Simulation summary

| crystal | space group | system | theory | result |
|---|---|---|---|---|
| Ta$_{2}$W$_{2}$MoRu$_{5}$ | #10 | - | r2SCAN+rVV10 | DOS within ~0.4 eV of E$_{F}$ 0.598 states/eV per atom |
| ordered CaAuAs$_{0.5}$Sb$_{0.5}$ | #156 | - | PBEsol | DOS within ~0.4 eV of E$_{F}$ 0.131 states/eV per atom |
| PbSi$_{3}$ | #115 | Al substitutional on Pb (AlPb), site fraction 1/8 | PBEsol | DOS within ~0.4 eV of E$_{F}$ 0.207 states/eV per atom |
| RuNiCu | P3m1 | - | PBEsol | DOS within ~0.4 eV of E$_{F}$ 1.198 states/eV per atom |
| SrPt$_{2}$Si | #153 | - | HSE06 | DOS within ~0.4 eV of E$_{F}$ 0.299 states/eV per atom |
| Sc$_{6}$Ru$_{5}$Fe | #71 | neutral Sc-on-Ru antisite (ScRu) (site 2 of 3), supercell of 24 atoms | r2SCAN | DOS within ~0.4 eV of E$_{F}$ 0.596 states/eV per atom; spin polarisation of the electronic states near the Fermi level -14.27 %; total spin moment m$_{s}$ of the cell 4.448 μ_B; largest single-site spin moment (m$_{max}$) 2.718 μ_B |
| Ti$_{5}$Al$_{2}$C$_{3}$ MAX phase | - | Ru substitutional on Al (RuAl), site fraction 1/8 | r2SCAN | DOS within ~0.4 eV of E$_{F}$ 0.438 states/eV per atom |
| Sc2AuAg3 | P4mm | In substituting for Ag (next to 5 Ag and 5 Sc), 1 in 12 | HSE06 | DOS within ~0.4 eV of E$_{F}$ 0.252 states/eV per atom |
| Pd$_{3}$NiSb$_{8}$ | #148 | neutral C interstitial (C$_{\mathrm{i}}$), supercell of 24 atoms | HSE06 | DOS within ~0.4 eV of E$_{F}$ 0.306 states/eV per atom |
| WC-type RuB | - | Sb substitutional on Ru (SbRu), site fraction 1/18 | HISS | DOS within ~0.4 eV of E$_{F}$ 0.189 states/eV per atom |
| A15 Ta$_{3}$Sn | - | - | r2SCAN | DOS within ~0.4 eV of E$_{F}$ 0.946 states/eV per atom |
| HfTi$_{2}$N$_{3}$ | #2 | - | PBEsol | DOS within ~0.4 eV of E$_{F}$ 0.405 states/eV per atom |
| PdHgRh$_{2}$O$_{6}$ | #65 | - | LDA | DOS within ~0.4 eV of E$_{F}$ 0.652 states/eV per atom |
| H-phase Ti$_{2}$AlC | - | Cd substitutional on Ti (CdTi), site fraction 1/16 | LAK | DOS within ~0.4 eV of E$_{F}$ 0.414 states/eV per atom |
| Y$_{6}$Te$_{3}$Se$_{2}$ | #12 | - | v2-sregTM | DOS within ~0.4 eV of E$_{F}$ 0.611 states/eV per atom |
| ZrCuGaGe | #129 | - | PBEsol | DOS within ~0.4 eV of E$_{F}$ 0.470 states/eV per atom |
| MnPd$_{5}$S | #123 | - | r2SCAN | DOS within ~0.4 eV of E$_{F}$ 0.395 states/eV per atom; spin polarisation of the electronic states near the Fermi level 10.83 %; largest single-site spin moment (m$_{max}$) 4.408 μ_B |
| Pt2Te3 | R-3c | Sb substituting for Pt, 1 in 12 | HSE06 | DOS within ~0.4 eV of E$_{F}$ 0.413 states/eV per atom |
| ScCoFeSi$_{2}$ | #119 | Mn substitutional on Fe (MnFe), site fraction 1/5 | r2SCAN | DOS within ~0.4 eV of E$_{F}$ 0.502 states/eV per atom; spin polarisation of the electronic states near the Fermi level -8.69 %; total spin moment m$_{s}$ of the cell 2.915 μ_B; largest single-site spin moment (m$_{max}$) 2.902 μ_B |
| SrAg$_{3}$Al$_{2}$ | #191 | - | SOGGA | DOS within ~0.4 eV of E$_{F}$ 0.470 states/eV per atom |
| YbCuAl$_{2}$ | #12 | neutral Al vacancy (VAl), supercell of 36 atoms | HSE06 | DOS within ~0.4 eV of E$_{F}$ 0.356 states/eV per atom |
| HfRh2Zn | P4/mmm | neutral Hf vacancy, 32-atom cell | r2SCAN+D3(BJ)+SOC | DOS within ~0.4 eV of E$_{F}$ 0.309 states/eV per atom |
| Ga$_{7}$AlN$_{5}$P$_{3}$ | #156 | O substitutional on N (ON) (site 5 of 5), site fraction 1/15 | r2SCAN+D3(BJ) | DOS within ~0.4 eV of E$_{F}$ 0.061 states/eV per atom |
| VSb$_{2}$Se$_{4}$ | #2 | - | vdW-DF-C09 | DOS within ~0.4 eV of E$_{F}$ 0.497 states/eV per atom; spin polarisation of the electronic states near the Fermi level 72.53 %; largest single-site spin moment (m$_{max}$) 2.599 μ_B |